First-principles data

At the PBEsol ΔSCF on r²SCAN+rVV10 geometries level, a surface Rh atom (bonded to 9 Rh, and to N of the adsorbate; 0.1 Å above the adsorbate-free surface's top heavy atom) beside intact adsorbed tBuNH2 on Rh(111) (clean surface) (coverage 1.01 per nm²) (remark: its lab check passed, but had no case like this) shows a core-level Rh 3d5/2 binding energy (from the Fermi level, calibrated to one measured line) of 307.10 eV and a core-level Rh 3d5/2 binding-energy shift (relative to the substrate's own line) of -0.12 eV.